Compound & Case & Theory & Remark & Formation energy of the added H (relative to H2 at 0 K, uncorrected) [eV] \\
\hline
a shorted capacitor of polar (Pca21) Hf0.5Zr0.5O2 (001) between Mo(110) electrodes & 8 cation planes thick, ordered alloy, bcc Mo strained to fit the film, abrupt single-domain model, polarization counted from cubic fluorite, polarized from bottom to top, with one added H atom between cation planes 6 and 7 from the bottom, one per 79 Å², neutral cell & PBEsol on r2SCAN+rVV10 geometries & not checked against measurements; includes a change in the film far from the defect & 0.95 \\